Mo6SbS8 [No. 148] by DFT-r2SCAN => molybdenum 4d density of states at the Fermi energy per eV per molybdenum atom 0.78, antimony 5s density of states at the Fermi energy per eV per antimony atom 0.014, antimony 5p density of states at the Fermi energy per eV per antimony atom 0.21, sulfur 3p density of states at the Fermi energy per eV per sulfur atom 0.20
C14H19BO4 [P21] by r2SCAN+rVV10 => E_form -0.3 eV/atom
C20H20O6 [P-1] by r2SCAN+rVV10 shifted to the HSE06 gap => refractive index for 589 nm light polarised at an angle of 56° to the a-axis 1.55, refractive index for 589 nm light polarised at an angle of 36° to the a-axis 1.81, n (λ = 589 nm, E at 29° to c) 1.87
BaCaCdBi2 [No. 36] by r2SCAN+rVV10 => effective mass of electrons along the crystallographic a axis 0.12 m_0, electron effective mass along the c axis 0.30 m_0, electron effective mass along b 0.45 m_0
Pd12Bi3Te [No. 123] by DFT-r2SCAN => Fermi-level density of states g(EF) in the presence of SOC 0.71 per eV per atom
Sc2ZrSe [No. 63] by DFT-r2SCAN => ρ × λ (worst axis) 50.7 ×10⁻¹⁶ Ω m²
Y5Ni2Pt [No. 140] by DFT-r2SCAN => E_form -0.5 eV/atom
Mg5RhPd4 [P4/mmm] by DFT-r2SCAN => E_form -0.7 eV/atom
Ba(VO)2(PO4)2 [P21/c] by r2SCAN+U => E_form -2.7 eV/atom
Zr5FeSb3 [No. 193] by DFT-r2SCAN => largest sphere-integrated spin magnetic moment 2.42 Bohr magnetons, energy by which the best altermagnetic configuration is favored over the best non-altermagnetic one -36 meV per magnetic atom
InSCl [No. 14] by r2SCAN+rVV10 => occupied Cl 3p band centre relative to the VBM -2.53 eV
Ca5Mg2Ga2 [No. 64] by DFT-r2SCAN => unscreened plasma frequency 2.83 eV, rms electron group velocity at EF 3.54 ×10⁵ m/s, product of resistivity and mean free path 23.8 ×10⁻¹⁶ Ω m², lowest free-carrier plasma energy 2.60 eV, maximum plasma frequency 2.96 eV, ρλ along the most favorable axis 21.8 ×10⁻¹⁶ Ω m²